DFT results

When the band of the rock of CH3 bonded to C (the highest in wavenumber of 3 such; one mode per cell) at the reacting site after the step O-HfCl3* + iPrOH → O-HfCl2(OiPr)* + HCl (earlier: HfCl4 binds at O-H and loses Cl as HCl) on α-cristobalite SiO2(101) with a single-silanol density of 4.9 nm⁻² (1.6 nm² surface cell) is calculated with rev-vdW-DF2 (remark: such values missed their lab check in r2SCAN+rVV10; the product may have lower forms), the harmonic vibrational frequency is 1150 cm-1.